Calculated properties

defect chalcopyrite HgGa2S4 in I-4, under biaxial strain of +1.5% in the (001) plane; GGA-PBEsol; ε(0) 12
anatase-type SnO2, [110] axis strained uniaxially by -3%; GGA-PBEsol; ε(0) 10; vs experimental value: unstrained SnO2 (cassiterite, P42/mnm): static permittivity = 14 (natural mineral grains)
Mg3SSe2 in P3m1, -1.5% [11-20] uniaxial strain, lateral dimensions fixed; GGA-PBE; ε(0) 7
zinc-blende ZnTe, under biaxial strain of +1.5% in the (001) plane; GGA-PBEsol (remark: doubtful); ε(0) 12; vs experimental value: unstrained ZnTe (cubic, F-43m): static permittivity = 9.7 (298 K)
Mg2SiO4 in Fd-3m, -2.4% uniaxial strain along [110], other dimensions held; GGA-PBEsol; ε(0) 7; vs experimental value: unstrained Mg2SiO4 (forsterite, Pnma): static permittivity = 6.5
InVO4 in I41/a; GGA-PBEsol; ε(0) 21
tsumgallite (HGaO2); GGA-PBEsol; ε(0) 12
GeSnO4 in Cmmm; GGA-PBEsol (remark: doubtful); ε(0) 14